r2SCAN meta-GGA gives InAu2BSe4 (I-4) a volumetric mass density of 7.507 g/cm³, a mean nearest-neighbour (NN) spacing of 2.285 Å, an a-axis lattice constant of 5.802 Å, a lattice parameter c of 10.98 Å and a mean Au–neighbor distance (4 nearest neighbors) of 2.619 Å.
SOGGA11 predicts that Zr2FeRuCo8 (P-4m2) has a magnetic moment per atom of 1.16 μ_B/atom.
HISS predicts that an atomically thin sheet of VZr2Se6 (R-3) (2-layer) has a maximum site-projected spin moment of 1.204 μB.
HSE06 hybrid DFT predicts that the (001) surface plane of Hf2Y2N3 (C2/m) (film 5.5 angstroms in thickness) has an E_vac − EF of 3.66 eV.
HSE03 predicts that the (010) surface plane of Al2GaRu3 (Cmmm) (film 6.3 angstroms in thickness) (remark: doubtful: it includes the strain energy of another functional's geometry) has a surface energy per unit area of 2.45 J m⁻².
AM05 predicts that the (101) surface plane of Pt5MoV4 (P4/mmm) (film 10.6 angstroms in thickness) has a magnetic moment per atom of 0.14 μ_B/atom.
DFT (PBEsol) predicts that the (0001) surface of Cr3N2 (R-3c) (4.7 Å film) has a theoretical bandgap energy of 0.00 eV.
vdW-DF3-opt2 predicts that the (110) surface plane of K3Sb2 (C2/c) (film 6.4 angstroms in thickness) has a near-Fermi-level density of states (DOS, window half-width ≈ 0.2 eV) of 0.449 states/eV per atom.
r2SCAN+SOC gives Nb_Pt in moncheite (PtTe2) (dopant: Nb, 11.1%) a near-Fermi-level density of states (DOS, window half-width ≈ 0.4 eV) of 0.393 states/eV per atom.
PET-OMat-S (machine-learned potential) predicts that Zn_Hg in Hg2As3Br (C2/c) (1 of 12 replaced) has an energy of substitution of -0.44 eV.
PET-OMAD-S (machine-learned potential) predicts that Pt_Pd (site 2 of 3) in Pd5Ir (P-6m2) (1 of 45 replaced) has an energy of substitution of -0.10 eV.
HSE06 hybrid DFT gives Ge_Al in Al2Ti6N (P-3m1) (1 of 6 replaced) an energy of substitution of -0.58 eV.
r2SCAN meta-GGA gives the (11-20) surface of TlCrOsO6 (P312) (7.6 Å film) an ionization energy of 6.36 eV.
HSE06 hybrid DFT gives Ni_Al (5-fold site) in Al3Ga4CuLa2 (C222) (1 of 9 replaced) a near-Fermi-level density of states (DOS, window half-width ≈ 0.4 eV) of 0.238 states/eV per atom.
r2SCAN+SOC gives the (100) surface plane of Sn3IrCa (I4mm) (film 4.7 angstroms in thickness) a near-Fermi-level density of states (DOS, window half-width ≈ 0.2 eV) of 0.519 states/eV per atom.
DFT-LDA gives a thin (010)-oriented layer of Mo2WTa (≈9-Å-thick layer with the outermost Mo substituted by Ti, indices in the ordered crystal's lattice basis) an E_vac − EF of 4.86 eV.
HSE06 hybrid DFT gives Ge_Te in rock-salt SnTe (1 of 16 replaced) (remark: doubtful) an energy of substitution of 1.88 eV.
TASK predicts that AlSc2Cu3SiSe8 (P-4) has an electron effective mass m* of 0.80 m_0.
r2SCAN meta-GGA predicts that Ti_Al in AlBiO3 (P4mm) (1 of 8 replaced) has an energy of substitution of 0.62 eV.
r2SCAN+D3(BJ) gives neutral C_i in ZnPtSc (P31m) (27-atom supercell) a near-Fermi-level density of states (DOS, window half-width ≈ 0.4 eV) of 0.554 states/eV per atom.
HSE06 hybrid DFT predicts that NbGeAs (P4/nmm) has a theoretical bandgap energy of 0.00 eV.
r2SCAN+SOC gives Bi3Ba (Pm-3m) (remark: doubtful) a near-Fermi-level density of states (DOS, window half-width ≈ 0.4 eV) of 0.655 states/eV per atom.
r2SCAN meta-GGA predicts that the (110) surface plane of GaAu2Zr (Fm-3m) (film 11.6 angstroms in thickness) has an E_vac − EF of 4.59 eV.
rVV10 predicts that a (11-20) film of CuO2Br (about 9 Å thick (on the ordered crystal's own axes)) has a theoretical bandgap energy of 0.00 eV.